Simulation summary

Formula & Symmetry & Case & Theory & Remark & Result \\
\hline
rhombohedral CdMnBr₄ & R3̄m, rhombohedral & substitutional iron impurity at the manganese site (Fe_Mn), 1 in 4 & PBEsol+SOC & - & total spin moment m_s of the cell 19 Bohr magnetons; highest spin magnetic moment among all atomic sites 4.413 Bohr magnetons; maximum absolute m_orb over all atomic sites 0.220 Bohr magnetons \\
orthorhombic Ba₅Pd₂Sn & Fmmm, orthorhombic & neutral interstitial hydrogen atom (Hᵢ), 32-atom cell & DFT (PBEsol) & doubtful: the moment doesn't fit the electron count, so bands are partly filled on this k-mesh & total spin moment m_s of the cell 1.714 Bohr magnetons; highest spin magnetic moment among all atomic sites 0.038 Bohr magnetons \\
rhombohedral SrLa₂ZrO₆ & R3, rhombohedral & substitutional tantalum impurity at the zirconium site (Ta_Zr), 1 in 4 & PBEsol+U & - & total spin moment m_s of the cell 1 Bohr magnetons; highest spin magnetic moment among all atomic sites 0.425 Bohr magnetons \\
monoclinic Li₃LaAt₆ & C2, monoclinic & neutral lanthanum-on-lithium antisite defect (La_Li) (site 2 of 3), 30-atom cell & optPBE-vdW & - & total spin moment m_s of the cell 2.002 Bohr magnetons; highest spin magnetic moment among all atomic sites 0.440 Bohr magnetons \\